Computed values

amorphous SiO2 with 4.1 OH per nm², reaction [C5H9O2]* + HfCl4 → Cl* + [C5H9O2]HfCl3 at a full inhibitor layer of pivalic acid (bound by tBuCOOH + OH* → C5H9O2* + H2O; 2.8 per nm²), 1.45 nm² cell, gas at 10 Pa; transition-state theory on ωB97M-V//r2SCAN+rVV10 (remark: not checked against measurements; a higher saddle may lie on the way; one patch of a glass that a learned potential made; the slab has a lower form; with estimated vibrations); base-10 logarithm of the per-site net rate in s⁻¹ at 150 °C, assuming no competing reactions: -3.3; base-10 logarithm of the per-site net rate in s⁻¹ at 250 °C, assuming no competing reactions: -1.1; base-10 logarithm of the per-site net rate in s⁻¹ at 350 °C, assuming no competing reactions: -1.0